ScCrP [Pnma, no. 62] (spin-unpolarized) was studied in DFT-r2SCAN, where its density equals 4.90 g/cm³, its cohesive energy equals 4.53 eV/atom and its states at Fermi level equals 0.519 per eV per atom.
Within DFT (HSE06), Cd3Mn2O5 [C2/m, no. 12] (start: HSE06) is found to have a band gap of the HSE06 run from which G0W0 starts of 0.94 eV.